First-principles data

When Mn4Co3Ni (P4/mmm) is calculated with PET-OMat-S (machine-learned potential) (remark: without LO-TO splitting), the highest Γ-point phonon frequency is 291 cm-1.
When LuNbSe4 (C2/c) (-0.5% biaxial strain in the (001) plane) is calculated with PET-OMat-S (machine-learned potential), the ΔE vs. the undeformed cell is 0.275 meV per atom and the half-trace of the in-plane stress tensor (compression negative) is -0.356 GPa.
When GaNbF8 (Amm2) (at the lattice parameters of InNbF8) is calculated with evGW0@r²SCAN, the strong-absorption edge at α = 10 × 10⁴ cm⁻¹ is 9.377 eV, the reflectivity at 589 nm is 3.816 %, the n(589 nm) is 1.486, the absorption index k at 589 nm is 0.000, the n(193 nm) is 1.568 and the absorption index k at 193 nm is 0.000.
We ran GGA-PBEsol on SrLa2Al2Ge4 (P-1) (ordered P-1 structure) and found that its volume is 22.8 Å^3/atom.
We ran MACE-MPA-0+D3(BJ) (machine-learned potential) on CaS2O5 (C2/c) and found that its lowest q = 0 optical phonon frequency ν_opt (minus sign if imaginary) is -88.53 cm-1.
When Zr2PdAuGa4 (Amm2) is calculated with r²SCAN, the volume is 17.2 Å^3/atom.
When Na2SiMoN4 (I-4) (+4.5% biaxial strain in the (001) plane) is calculated with r²SCAN+D3(BJ)-ATM, the calculated band gap is 2.62 eV.
We ran RS-DDH on CsFeF6 (R-3) and found that its highest spin moment of any atom is 2.846 Bohr magnetons.